Computed values

LuLaPt2Bi2 in R3m, No. 160 by SevenNet-l3i5 (machine-learned potential) => E_f -1.0 eV/atom
HfZrSn2Se8, two-dimensional (2D) nanosheet by PET-MAD-S 1.6+D3(BJ) (machine-learned potential) => E_f -0.9 eV/atom
GaAl2 in I4/mmm, No. 139 by LDA (remark: doubtful: it includes the strain energy of another functional's geometry) => E_f 0.0 eV/atom
Al3P2As in P3m1, No. 156 by PBE+D3(BJ) (remark: doubtful: it includes the strain energy of another functional's geometry) => E_f -0.5 eV/atom
HfZr2CN2 in Imm2, No. 44 by PBE => E_f -1.5 eV/atom